Calculated properties

PET-OMat-S (machine-learned potential) run on HfZr2CrN4 (I-4m2, no. 119), neutral zirconium antisite on the hafnium site (Zr_Hf), supercell size: 32 atoms, reference: pure elements finished: formation enthalpy = 0.09 eV
DFT (LDA) run on Ga5AlP4As2 (Cm), (010) surface, 11.7 Å film finished: valence band maximum below the vacuum level = 5.44 eV
DFT-HSE06 run on (0001) Ta2W5 surface (R-3m, no. 166), 19.3 Å slab finished: D(E) averaged from about 0.2 eV below to about 0.2 eV above EF = 0.477 states/eV per atom
HSEsol run on (100) Cs2CuAuCl2Br4 surface (I4/mmm, no. 139), 14.9 Å slab finished: calculated minimum direct band gap = 1.603 eV
HSE12 run on Y5ScAl4 (P4/mmm, no. 123) finished: D(E) averaged from about 0.2 eV below to about 0.2 eV above EF = 0.433 states/eV per atom
DFT-r2SCAN run on 2H-niobium(IV) selenide (P63/mmc, no. 194) finished: D(E) averaged from about 0.4 eV below to about 0.4 eV above EF = 0.709 states/eV per atom
r²SCAN+D3(BJ)-ATM run on (110) Zr2TiAl surface (Fm-3m, no. 225), 7.2 Å slab finished: D(E) averaged from about 0.2 eV below to about 0.2 eV above EF = 0.763 states/eV per atom, spin polarization P close to the Fermi level = -14.11 %, maximum spin magnetic moment on a single atom = 1.731 Bohr magnetons
HISS run on hexagonal Gd2O3 (P-3m1), (11-20) surface, 3.7 Å film finished: magnetic moment = 2.80 μB/atom
DFT-PBEsol run on La2Zn2In (P4/mbm, no. 127), neutral native lanthanum interstitial (La_i), supercell size: 30 atoms, reference: pure elements finished: formation enthalpy = 1.76 eV
DFT-HSE06 run on (100) Ca2CuFeO3Se surface (P4/nmm, no. 129), 9.5 Å slab finished: maximum spin magnetic moment on a single atom = 4.048 Bohr magnetons
DFT-r2SCAN run on TiNb2Ru3 (P-3m1, no. 164) finished: formation energy per atom = -0.42 eV per atom
OFR2 run on CoPd3Se6 (R-3) finished: formation energy per atom = -0.33 eV per atom
DFT-HSE06 run on Zr3B4 (Immm, no. 71), neutral carbon in an interstitial position (C_i), 35-atom host supercell finished: D(E) averaged from about 0.4 eV below to about 0.4 eV above EF = 0.248 states/eV per atom
DFT-HSE06 run on In4GaP4As (Imm2), (100) surface, 6.2 Å film finished: mean NN distance = 2.500 Å, slab thickness d between the centres of the outermost atoms = 4.816 Å, closest atom–atom distance = 2.368 Å
DFT-r2SCAN run on TiNb2Pt (P42/mmc), W substituting for Ti, 1 in 8 finished: lattice parameter a = 5.126 Å, length of lattice vector c = 5.122 Å, mean distance between the dopant and its 14 nearest neighbours = 2.969 Å, per-atom volume change ΔV/V0 = -0.149 %
DFT-PBEsol run on (100) MnFe3 surface (I4/mmm, no. 139), 3.4 Å slab (remark: doubtful) finished: γ_surf = 3.23 J/m^2
DFT-r2SCAN run on (10-10) Mo3Co3Al2 surface (R32, no. 155), 10.0 Å slab finished: γ_surf = 2.37 J/m^2
MVS run on TiSn2S6 (R-3, no. 148), 2D slab, 2 layers thick (remark: doubtful: the cells may differ in a second way, such as a distortion that only some of them made, so their differences needn't come from the stated change) finished: valence band maximum below the vacuum level = 7.40 eV
DFT-HSE06 run on MgLa2MoO6 (R-3), neutral O vacancy, 30-atom cell finished: D(E) averaged from about 0.4 eV below to about 0.4 eV above EF = 0.006 states/eV per atom, total spin moment per cell = 8 Bohr magnetons, maximum spin magnetic moment on a single atom = 1.861 Bohr magnetons
DFT-HSE06 run on BaAuAl6 (P4/mmm, no. 123), tin atom occupying an aluminum lattice site (Sn_Al) (5-fold site), 1 out of 24 finished: D(E) averaged from about 0.4 eV below to about 0.4 eV above EF = 0.224 states/eV per atom
DFT-r2SCAN run on LaScNi10 (Pmmm, no. 47), neutral carbon in an interstitial position (C_i), supercell size: 24 atoms, reference: pure elements finished: formation enthalpy = 1.30 eV
DFT-r2SCAN run on MgBe2Zn2S5 (R3m, no. 160) finished: formation energy per atom = -1.16 eV per atom
DFT-HSE06 run on BaLa3 (R-3m, no. 166) (remark: doubtful: it includes the strain energy of another functional's geometry) finished: formation energy per atom = 0.11 eV per atom
DSH run on Cd6Se5Te (Pmm2, no. 25), neutral cadmium vacancy (V_Cd) (site 4 of 4), 24-atom host supercell (remark: doubtful) finished: total spin moment per cell = 0.500 Bohr magnetons, maximum spin magnetic moment on a single atom = 0.083 Bohr magnetons
r²SCAN+rVV10 run on PbSe2 (I4/mcm), As substituting for Se, 1 in 16 (remark: doubtful) finished: ΔE_sub = 0.88 eV
DFT-r2SCAN run on (110) V2MoMn surface (F-43m, no. 216), 10.4 Å slab finished: D(E) averaged from about 0.2 eV below to about 0.2 eV above EF = 0.911 states/eV per atom
DFT-r2SCAN run on W2Pt3Pd (Pmm2, no. 25) finished: lattice parameter a = 2.772 Å, b = 3.947 Å, length of lattice vector c = 8.272 Å, volumetric mass density = 19.44 g cm⁻³, mean NN distance = 2.723 Å, closest atom–atom distance = 2.692 Å
DFT-HSE06 run on Nb5Se4 (I4/m), (110) surface, 20.9 Å film (remark: doubtful: it includes the strain energy of another functional's geometry) finished: γ_surf = 0.62 J/m^2
r²SCAN+rVV10 run on body-centered cubic vanadium metal, substitutional lead (Pb_V), 1 out of 54 (remark: doubtful: it includes the strain energy of another functional's geometry) finished: ΔE_sub = 0.02 eV
DFT-HSE06 run on HgWO4 (C2/c), S substituting for O (4-fold site), 1 in 16 (remark: doubtful: it includes the strain energy of another functional's geometry) finished: ΔE_sub = 2.34 eV
DFT-HSE06 run on chalcopyrite zinc tin diarsenide, platinum atom occupying a zinc lattice site (Pt_Zn), 1 out of 8 (remark: doubtful: it includes the strain energy of another functional's geometry) finished: ΔE_sub = 1.13 eV
HSE06+D3(BJ) run on Ti2PSe2 (R-3m, no. 166), 2D slab, 2 layers thick finished: work function = 5.35 eV